Q: What does r2SCAN give for PbSi5C6 (space group P3m1)?
A: The theoretical minimum direct band gap is 1.176 eV.

Q: What does r2SCAN give for Sc3InN4 (space group I4/mmm)?
A: The theoretical minimum direct band gap is 1.098 eV.

Task: estimate the GW (G0W0@PBE) result for RbCdScN2 (space group P-4m2).
Answer: theoretical minimum direct band gap 1.868 eV

When unstrained BAs (F-43m) is measured, the smallest direct gap is 4.12 eV (298 K, ellipsometry).
Task: estimate the PBEsol result for BAs (space group P63mc) (at the lattice parameters of BP).
Answer: theoretical minimum direct band gap 2.740 eV

Q: What does HSE06@PBE give for GeSiO4 (space group P21) (under biaxial strain of +3% in the (001) plane, other dimensions fixed)?
A: The theoretical minimum direct band gap is 6.220 eV.

Task: estimate the PBEsol result for PbAl2SnO6 (space group Imm2).
Answer: theoretical minimum direct band gap 1.582 eV

Q: What does GW (G0W0@LDA) give for YAlO3 (space group P3m1)?
A: The theoretical minimum direct band gap is 4.801 eV.

When GeO2 (rutile, P42/mnm) is measured, the band gap is 4.68 eV.
Task: estimate the r2SCAN result for alpha-cristobalite GeO2 (space group P41212).
Answer: theoretical minimum direct band gap 3.900 eV